With DFT-PBEsol, we obtain for Ba4I7Cl (Pm) (remark: doubtful: it includes the strain energy of another functional's geometry) a mixing energy relative to BaCl₂ and BaI₂ in the Pnma structure of -1.925 meV/atom.
Calculations on Ba4I5Cl3 (Pm) with DFT-PBE (remark: doubtful: it includes the strain energy of another functional's geometry) yield a mixing energy relative to BaCl₂ and BaI₂ in the Pnma structure of 1.152 meV/atom.